Simulation summary

PBE gives ordered Hg₀.₂₅Zn₀.₇₅S (P3m1) (under biaxial strain of +1.5% in the (0001) plane) a hole eff. mass (directional harmonic avg.) of 0.397 m_e, a strain energy per atom of 3.284 meV atom⁻¹ and an average in-plane normal stress (+ tensile, − compressive) of 1.692 GPa.

PBE+D3(BJ) predicts that ordered Hf₀.₇₅Zr₀.₂₅S₂ (C2/m) (ε_[001] = +1%, uniaxial) has a hole eff. mass (directional harmonic avg.) of 0.660 m_e, a strain energy per atom of 0.858 meV atom⁻¹ and a σ (uniaxial, tension positive) of 1.345 GPa.